CsK in Pm-3m, biaxially strained by -1% in the (001) plane
functional: PBEsol
remark: doubtful: the differences between the cells may be largely numerical noise or rounding
wavenumber of the lowest-lying optical phonon at the Brillouin zone centre (negative if imaginary): 52.73 cm^-1

A15 IrMo3
functional: PET-OMat-S (machine-learned potential)
atomic volume: 15.5 Å3/atom

FeNbO4 in Cmcm
functional: WC
net magnetic moment μ: 0.81 μB/atom

K3NbO9Ta2 in P4/mmm, biaxially strained by +1% in the (110) plane
functional: HSE06@PBE
calculated minimum direct band gap: 4.067 eV